Formula  System  Method  Remark  Segregation energy from a substitutional site in bulk CuAl2 (negative if bound) [eV]
Ru substitution for Al at the (112)[1-10] symmetric tilt GB in CuAl2 (θ phase)  X_Al substitutional at the GB, distance to GB plane 0.9 Å, one X atom per 0.83 nm²  r2SCAN  not checked against measurements; a lower, rearranged form isn't counted  -0.98